DFT results

When an O vacancy near the interface of SiO2 on Si0.25Ge0.75(001) at its own lattice constant (0.0 Å from interface 1 in a-SiO2, coordinated by 2 Si) is calculated with HSE06 hybrid DFT (remark: one site in one model; one charge is only metastable; this method missed its lab check), the vertical level above valence band of Si0.25Ge0.75 (charge -2 to -1) is 0.62 eV, the relaxation energy after the vertical transition (charge -2 to -1) is 0.47 eV and the mass-weighted displacement ΔQ between the charge states (-1/-2) is 2.7 amu^½ Å.